{"compound": "In₄Se₃S", "space_group": "C2/m", "method": "r2SCAN+D3(BJ)", "direction-averaged hole mass mh (harmonic mean) [m0]": 0.264}
{"compound": "Pb2Sn2TeSe3", "space_group": "I4/mmm", "method": "PET-OMat-S (machine-learned potential)", "ΔHf [eV per atom]": -0.4}
{"compound": "TiPtSe₂STe", "system": "ultrathin sheet", "method": "PBE", "ΔHf [eV per atom]": -0.7}
{"compound": "phenacite-type Ge₃N₄", "system": "neutral N interstitial, 28-atom cell", "method": "HSE06@PBE", "computed largest eigenvalue gap in the neighborhood of the Fermi level [eV]": 1.798, "computed electronic gap between occupied and empty levels [eV]": 1.798, "total magnetic moment per cell [μ_B]": 1, "maximum local spin moment [μ_B]": 0.172}